DFT results

Q: What does MACE-MPA-0 (machine-learned potential) give for Ag3Cu2Pt2 (Fmmm)?
A: The enthalpy of mixing ΔH_mix from the I4/mmm end members Ag₃Cu₄ and Ag₃Pt₄ is -74.36 meV atom⁻¹.